First-principles data

crystal & symmetry & system & method & remark & formation energy [eV] \\
\hline
cubic Li9NS3 & Pm-3m & neutral He at an interstitial site, 52-atom cell, from the pure elements & LDA & doubtful: it includes the strain energy of another functional's geometry & 0.58 \\
orthorhombic CsUTiTe5 & Pmma & neutral H at an interstitial site, 32-atom cell, from the pure elements & MACE-MPA-0 (machine-learned potential) & - & 0.68 \\
tetragonal Ca2RhIn8 & P4/mmm & neutral In vacancy (site 2 of 3), 33-atom cell, from the pure elements & LDA & doubtful: it includes the strain energy of another functional's geometry & 1.22 \\
triclinic NiCO5 & P1 & neutral O interstitial, 35-atom cell, from the pure elements & rVV10 & doubtful: a missing or small moment may come from starting with too little spin, or none & 1.18 \\